DFT results

- amorphous InGaZnO4 with a low mass density of 5.24 g cm⁻³, In atom (bonded to 4 O and 1 H; to 6 O without the defect; 2.21 Å from the defect) at an O vacancy holding two H (charge +2; as one H on metal and a hydroxyl; the missing O was bonded to 2 In and 2 Zn; nearest metals Zn at 1.9 Å, Zn at 2.0 Å, In at 2.3 Å, In at 2.7 Å and Ga at 3.5 Å): DFT (r2SCAN) (remark: such values missed their lab check, which had only other elements; a learned potential made the glass) ¹¹⁵In NMR quadrupolar coupling parameter C_Q 167 MHz, quadrupolar asymmetry parameter ηQ 0.75
- Si dangling bond (back-bonded to two Ge and one Si) near the HfO2/SiO2/Si0.75Ge0.25(001) interface with Si0.75Ge0.25 strained to Si, 0.6 Å into the Si0.75Ge0.25 from interface 4, the lower (001) face of Si0.75Ge0.25 against SiO2, total charge 0, reaction: Si• + NH3 → Si-NH2 + H: RPBE + transition-state theory with a kT/h prefactor (remark: one path at one site in one model; the bonds that change differ from those named; the released atom ends up bonded, not free; not checked against measurements) log₁₀ of the forward reaction rate (s⁻¹) including zero-point energy at 125 °C 0.2, log₁₀ of the forward reaction rate (s⁻¹) including zero-point energy at 400 °C 5.6, common logarithm of the zero-point-corrected back-reaction rate in s⁻¹ at 125 °C 8.4, common logarithm of the zero-point-corrected back-reaction rate in s⁻¹ at 400 °C 10.5
- [Pd(C6H5N3)(H2O)3]²⁺(aq), square planar, singlet, ligand bound by 1 ring N, protonated at ring N; ligand, in any protonation state: benzotriazole: ωB97M-V/SMD//B3LYP-D4 with no outer waters highest occupied MO energy -9.482 eV, ε_LUMO (orbital may be diffuse) -0.885 eV, implicit solvation energy -842.4 kJ/mol, μ about the COM 8.09 D
- gas-phase negative ion formation via e⁻ + MoFCl → MoF⁻ + Cl: B2GP-PLYP-D3(BJ)//ωB97X-D3(BJ) (remark: not checked against measurements; a ground state's spin is unsure) thermodynamic energy threshold E_thr at 0 K 3.31 eV
- V2B3 (Cmcm), (011) top surface, current along [100], single crystal with fully diffuse surfaces: r2SCAN + a Boltzmann size-effect model (remark: not checked against measurements; its bulk resistivity comes from a calculation that missed its lab check) ρ(295 K) of a square wire, w = h = 5 nm 35.9 μΩ cm, ρ(295 K) of a square wire, w = h = 10 nm 24.1 μΩ cm, ρ(295 K) of a square wire, w = h = 20 nm 18.1 μΩ cm
- rhodium thermal ALD on Rh(111), metal precursor dicarbonyl(cyclopentadienyl)rhodium(I), co-reactant CH3CH(CH3)OH, doses: 10 Pa for 2 s then 100 Pa for 10 s, with 5 s purges: a mean-field microkinetic model on rev-vdW-DF2 (worse than guessing on published processes) (remark: this model missed its lab check; the model has no sink for the precursor's carbon, so any that stays limits growth; no growth of Rh, with solid C favoured; that may be false, as this functional puts deposition too far uphill) net number of Rh atoms deposited per unit area per cycle at 200 °C 0.00 atoms/nm², net number of Rh atoms deposited per unit area per cycle at 300 °C 0.00 atoms/nm², net number of Rh atoms deposited per unit area per cycle at 400 °C 0.00 atoms/nm²
- dissociation of gas-phase GeH2(CO)⁺ into GeH(CO)⁺ and H: ωB97M-V//ωB97X-D3(BJ) (remark: not checked against measurements) 0 K dissociation energy 1.82 eV
- Mo single atom + V_S(top) in free-standing 1T-SnS2 monolayer: r2SCAN+rVV10 (remark: this method missed its lab check; may not be converged; the highest hop lies on one face, not in the crossing) saddle-point energy for passing through, measured from the free-atom limit -3.17 eV, formation energy of the pass-through transition state, referenced to bulk Mo 2.82 eV, transition-state energy of through-layer migration, adatom on the pristine layer as reference 0.58 eV
- atomic C adsorbed on Ru(0001) precovered with 5.9 N per nm², 1.02 nm² cell: rev-vdW-DF2 shortest C–Ru bond length between adsorbate and surface 1.89 Å
- the gas-phase dissociative ionization e⁻ + Ni(CO)(PH3) → Ni(PH3) + CO⁺ + 2 e⁻: PBE0-D3(BJ)//ωB97X-D3(BJ) (remark: not checked against measurements) thermodynamic energy threshold E_thr at 0 K 16.22 eV
- hydroxylated monoclinic HfO2(001), with 7.6 bridging OH per nm², reaction O-H* + GaMe3 → O-GaMe2* + CH4 (first ligand exchange), simulation box cross-sectional area: 1.06 nm2: rev-vdW-DF2//r2SCAN+rVV10 (remark: r2SCAN+rVV10 missed its lab check on barriers) activation energy Ea measured from the adsorbed state 0.53 eV, barrier height measured from the separated reactants -0.40 eV, Ea,rev (from adsorbed products) 0.89 eV, overall energy barrier including desorption (largest rise from any state to a subsequent one) 0.53 eV
- bare (110)-oriented molybdenum surface, surface Mo atom (bonded to 10 Mo, and to N of the adsorbate; 0.1 Å above the adsorbate-free surface's top heavy atom; one of 2 alike) beside the adsorbed product of the step N2H4 → NHNH2* + H* (N2H4 dissociates at a bond to H), θ = 0.89 nm⁻²: RPBE ΔSCF on r2SCAN+rVV10 geometries (remark: the product may have lower forms) EB(Mo 3d5/2) (EF = 0, calibrated to one experimental line) 227.75 eV, binding energy offset of the molybdenum 3d5/2 photoemission peak from the substrate's own peak -0.14 eV
- polar orthorhombic (Pca21) ZrO2 with Y on 3.12% of the cation sites, Ga on 3.12% of the cation sites and compensating vacancies on 1.56% of the O sites, stress-free, one quasi-random Zr30YGaO63 cell, uniform polarization reversal through the tetragonal structure: HSE06 on r2SCAN+rVV10 geometries (remark: not checked against measurements) switching barrier Eb 23.9 meV per formula unit
- Hf0.5Zr0.5O2 (polar orthorhombic Pca2₁) doped with Ba on 3.12% of the cation sublattice and charge-balanced by vacancies on 1.56% of O sites, film orientation (111), -2% biaxial strain, Zr16Hf15BaO63 simulation cell, one quasi-random structure: DFT (LDA) (remark: not checked against measurements) average clamped static dielectric constant 22.3, film k value (static, out-of-plane, fixed strain) 23.4, direction-averaged optical permittivity 5.33, static k value along the long a-axis at fixed strain 19.5, εb at fixed strain (static) 23.0, static relative permittivity εr along the polar c-axis at constant strain 24.6
- α-cristobalite SiO2(101) with 4.9 single silanols per nm², reaction O-H* + SiMe3Cl + MeNH2 → O-SiMe3* + MeNH2·HCl (first ligand exchange), 1.63 nm² cell: ωB97M-V//r2SCAN+rVV10 with a CCSD(T) cluster correction (remark: not checked against measurements) co-adsorption energy of both molecules before reaction, negative if bound -1.35 eV, reaction energy from separated reactants to separated products -0.72 eV, E(adsorbed products) − E(separated reactants), before desorption -2.15 eV, energy of desorption of the gaseous product 1.44 eV
- product adduct of the vapor-phase abstraction step RuF5 + H → RuF4 + HF, quintet: PW6B95-D3(BJ)//ωB97X-D3(BJ) (remark: not checked against measurements) H − H(separated reactants) at 298 K -346.8 kJ/mol
- dimer-reconstructed Si(100)-(2×1) surface with each dimer atom capped by one H, etch step (*Si)SiCl3 → *SiCl + SiCl2(g) (SiCl2 leaving; once the site has reacted with 2 HCl), periodic surface cell, 1.18 nm² in area: r2SCAN+rVV10 (remark: this method missed its lab check on desorption) reaction energy to the separated products 1.93 eV, ΔE_des of the gaseous product 0.39 eV
- reaction BC* → B* + C* on Si-terminated tetragonal MoSi2(112): harmonic transition-state theory on optB88-vdW//rev-vdW-DF2 (remark: the same calculation in rev-vdW-DF2 missed its lab check on barriers; the saddle has no imaginary mode on a rigid slab; the surface itself rearranges) 200 °C forward rate constant, log10(k/s⁻¹) -5.7, 300 °C forward rate constant, log10(k/s⁻¹) -2.4, 400 °C forward rate constant, log10(k/s⁻¹) -0.1
- Co(0001) with Ag in a quarter of its top layer: r2SCAN+rVV10 (remark: the added element's arrangement is assumed) WF 4.97 eV
- bare rutile TiO2(110), reaction Ti* + CH3COOH(g) → Ti(CH3COO)* + H* (on O) at a top Ti atom (originally bonded to 5 O), 1.15 nm² cell: rev-vdW-DF2//r2SCAN+rVV10 (remark: not checked against measurements; sensitive to the slab's thickness) reaction energy of the ligand's uptake -1.96 eV
- polar dissociation of an isolated ZrF2(NH2) molecule to ZrF(NH2)⁺ and F⁻ by electron impact: r2SCAN-D4//ωB97X-D3(BJ) (remark: not checked against measurements) thermodynamic energy threshold E_thr at 0 K 10.18 eV
- HfO2 (polar orthorhombic Pca2₁) doped with Nd on 6.25% of the cation sublattice and charge-balanced by vacancies on 1.56% of O sites, coherently strained (111) film, +2% biaxial, disorder represented by one Hf30Nd2O63 quasirandom cell, single ferroelectric domain, 1-axis long, 3-axis parallel to the fluorite-referenced polarization: r2SCAN+rVV10 (remark: not checked against measurements) elastic stiffness constant C11 287 GPa, elastic stiffness constant C22 362 GPa, elastic stiffness constant C33 363 GPa, elastic stiffness constant C23 108 GPa, elastic stiffness constant C13 75 GPa, elastic stiffness constant C12 100 GPa
- the gas-phase reaction Al(iPr)3 + H2O → Al(iPr)2(OH) + C3H8: transition-state theory on CCSD(T)//PBE0-D3(BJ) (remark: not checked against measurements; the reactants first form a complex; the barrier from the reactants' complex may be much higher) decadic logarithm of the rate per molecule (s⁻¹) at T = 200 °C with 100 Pa of the co-reactant 3.2, decadic logarithm of the rate per molecule (s⁻¹) at T = 300 °C with 100 Pa of the co-reactant 2.9, decadic logarithm of the rate per molecule (s⁻¹) at T = 400 °C with 100 Pa of the co-reactant 2.8
- antipolar orthorhombic Pbca HfO2 with a strontium cation fraction of 3.12% and a compensating oxygen-vacancy concentration of 1.56% of O sites, coherent with the (001) plane of the polar phase at -3% biaxial strain, in its own most stable orientation, one SQS supercell (Hf31SrO63): HSE06 on r2SCAN+rVV10 geometries (remark: not checked against measurements) computed bandgap energy (counting any defect levels) 5.89 eV
- O vacancy with 2 added H atoms near the amorphous Al2O3/amorphous InGaZnO4 interface, 2.5 Å from interface 2 on the amorphous InGaZnO4 side: HISS (remark: one site in one model; a nearby site is lower; a lower state of another sort isn't counted; a lower structure may be missing; the passivant doesn't stay bonded at the defect; includes a wider rearrangement of the stack; an unsure charge correction; not checked against measurements) reaction energy for defect passivation using H2 molecules as source or sink of atoms, Fermi level at the middle of the amorphous InGaZnO4 band gap (exothermic negative) -3.74 eV
- adsorbed Mo monomer on Cu(111) stretched biaxially by 1.5%: r2SCAN+rVV10 (remark: not checked against measurements) adatom migration barrier for hopping in the most favourable direction 0.024 eV
- the gas-phase dissociative electron attachment e⁻ + HfCl2(OtBu) → HfCl2⁻ + OtBu: ωB97M-V//ωB97X-D3(BJ) (remark: not checked against measurements) thermodynamic energy threshold E_thr at 0 K 3.99 eV
- amorphous Al2O3 with 7.2 OH per nm², reaction O-H* + Mo(PhEt)2 → O-Mo(PhEt)(PhEt·H)* (Mo(PhEt)2 = bis(ethylbenzene)molybdenum) at a full inhibitor layer of aniline (bound by aniline + OH* → C6H6N* + H2O; 4.5 per nm²), less one molecule per cell,, 1.11 nm² cell, gas at 10 Pa: transition-state theory on r2SCAN+rVV10 (remark: not checked against measurements; from a constrained structure, not a true saddle; one patch of a glass that a learned potential made; the slab has a lower form; with estimated vibrations) log10 of the forward prefactor in s⁻¹ at 250 °C, with the adsorbed state as the initial state 12.2, log k (base 10, k in s⁻¹) for the surface reaction from the adsorbed state at 250 °C -53.6
- 4H-SiC, S incorporated on the C sublattice (S_{C}), C_h site, net magnetic moment 0 μB when the charge is +2 and 1 μB when it is +1: HISS (remark: such barriers missed their lab check, and real ones can be far lower) classical barrier for hole capture at charge state +1 (configuration-coordinate diagram) 1.78 eV
- amorphous In-Ga oxide (In:Ga = 1:1), In atom (bonded to 7 O; 3.31 Å from the defect) at an O vacancy (charge +2; the missing O was bonded to 3 In; nearest metals In at 1.9 Å, In at 2.3 Å, In at 2.4 Å, In at 3.1 Å and Ga at 3.2 Å): DFT (r2SCAN) (remark: such values missed their lab check, which had only other elements; a learned potential made the glass) ¹¹⁵In NMR quadrupolar coupling parameter C_Q -118 MHz, quadrupolar asymmetry parameter ηQ 0.51
- gas-phase reaction ZrF3(OH) → ZrF2(OH) + F: PBE0-D3(BJ) Zr-F bond length to the leaving ligand in the reactant 1.901 Å, total Wiberg-Mayer bond index to the leaving ligand 0.82, relaxed force constant of the dissociating bond 392 N/m, Bader fragment charge of the leaving ligand before dissociation -0.71 e, electronic dissociation energy to frozen fragments 664 kJ/mol
- TiN (No. 225), random substitution of nitrogen by hydrogen, 24% of N sites, equivalent to 12.0 per 100 total lattice sites: LDA on PBEsol geometries DOS at EF 0.43 states/(eV atom)